La on Zr's site in amorphous Zr41Si11N48, mean over sites by PBEsol on r2SCAN geometries (remark: not checked against measurements; a learned potential made the glass; sites were chosen for an easy hop of the host's atom) -> barrier to hop into a neighbouring Zr vacancy 1.34 eV